compound; symmetry; system; method; result
monoclinic CaMg4V3O12; Cc; -; r2SCAN+U; heat of formation -2.9 eV atom⁻¹
Ti2WSn; P4/mmm; -; DFT-r2SCAN; "Ti 3d PDOS at E_F (states/eV/Ti atom) 0.87; W 5d PDOS at E_F (states/eV/W atom) 0.34; Sn 5s PDOS at E_F (states/eV/Sn atom) 0.009; Sn 5p PDOS at E_F (states/eV/Sn atom) 0.12"
monoclinic Ag6Al5; Cm; -; DFT-r2SCAN; "L* (CIELAB colour) 90; a* value 0.00; b* 2; CIELAB chroma 2"
orthorhombic Y4SnTe3; Cmmm; -; r2SCAN+rVV10; electronic density of states N(E_F) with SO coupling 0.36 per eV per atom
alpha-AgVO3; -; -; DFT-r2SCAN; "m_e* (DOS) 4.3 mₑ; 300 K effective density of conduction-band states N_C 2.3e+20 per cm³; energy distance from the lowest conduction band to the next 0.03 eV; hole mass 2.2 mₑ; density of states effective mass of holes 2.3 mₑ; effective DOS N_v (T = 300 K) 8.8e+19 per cm³"
rhombohedral Na4TlCe3S8; R-3m; -; DFT-r2SCAN; "ρλ product along the least favorable axis 495 ×10⁻¹⁶ Ω m²; current spin polarization -16 %"
Pt3Sn4; R-3m; 119Sn Mössbauer spectrum; DFT-r2SCAN; mean isomer shift δ with respect to CaSnO3 or SnO2 1.90 mm/s
Cs3K2AuBi2; R-3m; -; r2SCAN+rVV10; "mean net atomic charge of Cs from Bader analysis 0.67 e; mean net atomic charge of K from Bader analysis 0.72 e; mean net atomic charge of Au from Bader analysis -0.79 e; mean net atomic charge of Bi from Bader analysis -1.33 e"
tetragonal NbPd3Pt4; I4/mmm; -; DFT-r2SCAN; "nearest-neighbour Nb–Pt distance 2.75 Å; nearest-neighbour Pd–Pt distance 2.75 Å; closest Pd–Pd contact distance 2.79 Å"
Nb3Co3Ir2; Pmmm; 193Ir Mössbauer spectrum; DFT-r2SCAN; iridium isomer shift referenced to metallic iridium 1.62 mm/s
orthorhombic SmAsS; Pnma; -; DFT-r2SCAN; "C44 90.3 GPa; C55 43.4 GPa; C66 43.8 GPa"
tetragonal La5Cu2Ga3Al15; I4mm; -; DFT-r2SCAN; "L* (CIELAB colour) 81; a* value 3; b* 1; CIELAB chroma 3"